| Crystal | Space group | System | Theory | Remark | Result |
|---|---|---|---|---|---|
| molybdenite (moly disulfide) | P6_3/mmc, no. 194 | Re_{Mo} | DD-RSH-CAM | - | zero-phonon transition energy for hole capture by the q = 0 defect 0.93 eV; Franck-Condon shift d_FC for capture of a hole by a center of charge 0 0.19 eV; mean energy of the phonons coupled to hole capture by a centre of charge 0 24 meV; lower bound on the Huang–Rhys factor S for hole capture in charge state 0 7.9; classical hole capture barrier (q = 0) 0.70 eV; luminescence band maximum for radiative capture of a hole by the defect with charge 0 0.74 eV |
| GaAs (gallium monoarsenide) | F-43m, no. 216 | ordered alloy with Zn substituting for 1 of 8 Ga atoms, charge-neutral Ga7ZnAs8 cell with F-43m symmetry, sheared on the (111) plane in the [11-2] direction, remaining stresses relaxed to zero | HSE06 on r²SCAN geometries | not checked against measurements; a rough estimate, from a coarse k-mesh; earlier instabilities weren't tested | theoretical strength in shear τ_th (estimated at the strain of the r²SCAN stress peak) 6.13 GPa |
| one C atom filling a single Ta vacancy 0.8 Å beneath the Si-terminated (10-12) facet of TaSi2 | - | C does not stay on-site when relaxed | rev-vdW-DF2 | this method missed its lab check on pure metals; metastable, as a structure with a displaced host atom lies over 1 eV lower; reference state: a host atom moved far off its site; reference state: metastable, as the impurity lies lower away from the site | segregation energy ΔE_seg referenced to a like site 4.2 Å beneath the surface (negative values favour this site) -1.35 eV |
| the reaction Ta(CH3)I4* → TaI4* + CH3* on Al-terminated Al3Ta(110) | - | - | harmonic transition-state theory on rev-vdW-DF2 | this method missed its lab check on barriers | log10 of the forward rate coefficient in s⁻¹ at 200 °C 9.7; log10 of the forward rate coefficient in s⁻¹ at 300 °C 10.3; log10 of the forward rate coefficient in s⁻¹ at 400 °C 10.6; log10 of the reverse reaction rate per site in s⁻¹ at unit coverages and 300 °C -0.1 |
| clean (0001) facet of α-Al2O3 | - | etch step *AlF + HF(g) → *AlF-F + H (on 1 O) (HF splitting its H-F bond; once the site has reacted with 1 HF), 1.37 nm² supercell | transition-state theory on rev-vdW-DF2//r²SCAN+rVV10 | not checked against measurements; a barrierless path may exist | log10 of the reaction rate per free site (s⁻¹) from the gas at 1 Torr and 250 °C 2.6; log10 of the reaction rate per free site (s⁻¹) from the gas at 1 Torr and 600 °C 2.3; log10(k/s⁻¹) from the adsorbed state at 25 °C 2.8; log10(k/s⁻¹) from the adsorbed state at 250 °C 6.6; log10(k/s⁻¹) from the adsorbed state at 600 °C 8.6 |
| Cu self-diffusion along the Σ5 (001) twist grain boundary in fcc Cu | - | - | DFT (r2SCAN) | this method missed its lab check | E_vf of Cu 0.60 eV; Cu self-interstitial atom formation energy 0.67 eV |
| InGaZnO4 (amorphous) | - | Zn atom (bonded to 4 O; 3.21 Å from the defect) at interstitial H (charge -1; as H on metal; nearest metals Zn at 1.6 Å, Zn at 1.7 Å, Zn at 3.0 Å, Ga at 3.1 Å and Zn at 3.2 Å) | DFT (r2SCAN) | such values missed their lab check; a learned potential made the glass; usually not the lowest form at this charge | QCC C_Q for Zn-67 22.0 MHz; electric field gradient asymmetry parameter 0.48 |
| a-InGaZnO (In:Ga:Zn = 1:1:4) | - | Ga atom (bonded to 4 O at 1.82 to 1.88 Å) (the lower in coupling of 2 such), pristine, quenched model 4 | LAK on r²SCAN geometries | such values missed their lab check; a learned potential made the glass | NQCC C_Q for Ga-71 8.8 MHz |
| reaction step from IrF6* and AlH2* to IrF5* and AlH2F* on the Ir(111) facet | - | - | rev-vdW-DF2 | this method missed its lab check; a bond is so stretched that an adsorbate may be little more than its pieces; a lower path, on which other bonds change too, may exist | activation barrier from reactants adsorbed at infinite separation 0.16 eV |
| non-crystalline Ga-Zn oxide of metal composition Ga:Zn = 1:2 | - | Ga atom (with a share of the trapped electrons; neighbours O at 1.83, 1.90 and 1.91 Å; nearest metal Ga at 2.46 Å; 1.74 Å from the defect) at an O vacancy holding one H (charge -1; as H on metal; the missing O was bonded to 2 Ga and 1 Zn; nearest metals Ga at 1.6 Å, Ga at 1.7 Å, Zn at 2.1 Å, Zn at 2.6 Å and Zn at 3.5 Å) | HSE06 ΔSCF on r²SCAN geometries | not checked against measurements; a learned potential made the glass; metals trap two of the electrons, and in HSE06 such forms are almost never as stable as charge +1; without the cell's charged background, about 0.2 eV higher per unit of positive charge | ΔBE(Ga 2p) relative to the Ga mean in the defect-free film -0.65 eV |
| elementary step SiH2Cl* → SiH2* + Cl* at the Co/Si-terminated (110) surface of CoSi2 | - | - | optB88-vdW//rev-vdW-DF2 | not checked against measurements | reaction energy for separately adsorbed reactants and products 0.10 eV |
| single oxygen vacancy with an added NH unit near the amorphous Al2O3/amorphous In3GaZn2O8 heterointerface | - | within non-crystalline In3GaZn2O8, 0.4 Å from interface no. 1 | TASK | one site in one model; a metastable level in HSE06; the glass itself may hold the carrier; the same calculation in HSE06 missed its lab check | +2/+1 CTL referenced to the VBM of amorphous In3GaZn2O8 0.83 eV; +1/0 CTL referenced to the VBM of amorphous In3GaZn2O8 0.06 eV |
| ZrO2 in the tetragonal P42/nmc phase with 6.25% lutetium and 6.25% niobium substitution on the cation sublattice | - | fully relaxed Zr28Lu2Nb2O64 supercell, one special quasi-random structure | r²SCAN+rVV10 | - | effective number of nearest neighbors of O 3.2; mean bond length around O 2.144 Å |
| single Li impurity atom in glassy SiOₓ with x = 1.5 | - | charge q = +1, average of all cells | DFT (r2SCAN) | the glass is a bond-switching model | total spin moment at the transition state (TS) of the hop 0 μ_B; nearest-neighbor distance of Li at the transition state of migration 2.01 Å; strain energy of the glass at the transition state of migration 0.48 eV |
| isolated Li atom on a suspended pristine InSe monolayer | - | as adsorbed | r²SCAN+rVV10 | the spin state depends on the k-mesh | Hirshfeld magnetic moment of Li 0.01 μ_B; total spin moment M_tot 1 μ_B |
| homolytic cleavage of the Ga–I bond in gaseous GaI | - | - | B2GP-PLYP-D3(BJ)//ωB97X-D3(BJ) | not checked against measurements | bond strength (BDE, 0 K) 3.51 eV |
| the product complex of the gas-phase abstraction WCl5 + SiCl3 → WCl4 + SiCl4 | - | triplet | r²SCAN-D4//ωB97X-D3(BJ) | not checked against measurements; strong spin-orbit coupling is left out | enthalpy relative to the separated reactants at 298 K -178.5 kJ mol⁻¹ |
| gaseous HfF2(NH2) | - | name: amidodifluorohafnium | ωB97M-V//ωB97X-D3(BJ) | not checked against measurements | VIE 7.39 eV; adiabatic IE 7.14 eV; electron affinity (vertical) 0.75 eV; adiabatic electron affinity E_ea 0.79 eV; anion VDE 1.04 eV |
| HfSi2 (hafnium disilicide) | Cmcm, no. 63 | Si_{i} | RPBE + dilute-defect thermodynamics | not checked against measurements | effective defect formation energy in the stoichiometric compound at low temperature 3.37 eV |
| COOH(ads) → COH(ads) + O(ads) on the Pt(111) surface | - | - | harmonic transition-state theory on optB88-vdW//rev-vdW-DF2 | the same calculation in rev-vdW-DF2 missed its lab check on barriers | log10 of the forward rate coefficient in s⁻¹ at 200 °C -11.0; log10 of the forward rate coefficient in s⁻¹ at 300 °C -6.8; log10 of the forward rate coefficient in s⁻¹ at 400 °C -3.9; log10 of the reverse reaction rate per site in s⁻¹ at unit coverages and 300 °C -1.5 |
| dissociative (e,2e) ionization of gas-phase W(OH) to OH⁺ and neutral W | - | - | ωB97M-V//ωB97X-D3(BJ) | not checked against measurements; includes a large, rough spin-orbit shift; a ground state's spin is unsure | thermodynamic energy threshold E_thr at 0 K 17.63 eV |
| gas-phase reaction Ti(OMe)3(OiPr) → Ti(OH)(OMe)3 + propene | - | - | CCSD(T)//PBE0-D3(BJ) | not checked against measurements | enthalpy of activation at 298 K (one step) 249.6 kJ mol⁻¹ |
| substitutional N impurity at a lattice site 4.6 Å beneath the (110) surface of Ta | - | N does not stay on-site when relaxed | rev-vdW-DF2 | - | N height above the topmost atoms of the clean surface -4.62 Å; off-site relaxation distance of nitrogen 1.58 Å; d_min(N–Ta) 2.12 Å; net Bader charge of N -1.59 e; largest host-lattice atomic displacement u_max 0.41 Å |
| polar orthorhombic (Pca21) Hf0.75Zr0.25O2 | - | stress-free, one quasi-random Hf24Zr8O64 cell, uniform polarization reversal through the tetragonal structure | HSE06 on r²SCAN+rVV10 geometries | not checked against measurements | ferroelectric switching barrier 69.7 meV per formula unit |
| CH3I on the mixed cobalt/silicon-terminated CoSi (100) surface | - | - | detailed balance with unit sticking on RPBE//rev-vdW-DF2 | the same calculation in rev-vdW-DF2 missed its lab check on binding energies | log10 of the desorption rate constant in s⁻¹ at 200 °C 12.0; log10 of the desorption rate constant in s⁻¹ at 300 °C 12.5; log10 of the desorption rate constant in s⁻¹ at 400 °C 12.8 |
| Si(001)-2x1:H | - | neutral Te atom on Si's site, 2.36 nm² supercell | RPBE//r²SCAN+rVV10 | r2SCAN+rVV10 missed its lab check | segregation energy from the ninth atomic layer to the top atomic layer, with that site's H gone to the gas as ½ H2 (negative if favourable) -1.57 eV |
| WSi2 | I4/mmm | interstitial B, most stable site, B next to 4 Si and 4 W, B taken from B2H6 with release of H2 | r²SCAN+rVV10 on rescaled r²SCAN geometries | not checked against measurements | energy of solution ΔE_sol (ZPE not included) 2.80 eV; zero-point-corrected dissolution energy (zero-point term from r²SCAN) 2.47 eV |
| RhAl (rhodium aluminide) | Pm-3m, no. 221 | - | PBEsol on rescaled r²SCAN geometries | not checked against measurements | bulk ballistic G/A along [1-10] (T = 300 K) 0.423 ×10¹⁵ S/m² |
| an adlayer of RhCp on Rh(111) | - | 1.57 nm² cell | rev-vdW-DF2 | not checked against measurements | average formation energy per adsorbate with respect to solid Rh, CH4 gas and H2 gas, 5.7 adsorbates/nm² 6.00 eV |
| SiO2(101) (α-cristobalite, 4.9 Si–CH3 nm⁻²) | - | O atom (in C5H8O2; bonded to H and C; donating an H bond to O) of reacted acetylacetone (enol) (turned into C6H11O2 (with CH3 from the slab, on Si)), θ = 0.61 nm⁻² | PBEsol ΔSCF on r²SCAN+rVV10 geometries | not checked against measurements; other products may be lower | core-level O 1s binding-energy shift (relative to O bonded to H and C in gaseous Hacac) -0.99 eV |
| reaction Al(CH3)3I* + ScI2* → Al(CH3)2I* + Sc(CH3)I2* on the Al/Sc-terminated Al3Sc(111) surface | - | - | harmonic transition-state theory on r²SCAN+rVV10//rev-vdW-DF2 | the same calculation in rev-vdW-DF2 missed its lab check on barriers; the saddle is only one stage's, and another may be higher; DFT didn't follow the whole path | log10 of the reverse reaction rate per site in s⁻¹ at unit coverages and 300 °C 5.4 |
| polar orthorhombic (Pca21) Hf0.5Zr0.5O2 with In on 12.5% of the cation sites and compensating vacancies on 3.12% of the O sites | - | stress-free, one quasi-random Hf14Zr14In4O62 cell, uniform polarization reversal through the tetragonal structure | DFT (LDA) | the same calculation in r2SCAN+rVV10 missed its lab check; the tetragonal structure is distorted; real films switch at far lower fields | forward-switching intrinsic E_c, from the steepest gradient of the energy–polarization path 6.9 MV/cm; ideal coercive field from the steepest point of the switching energy profile, backward 7.0 MV/cm |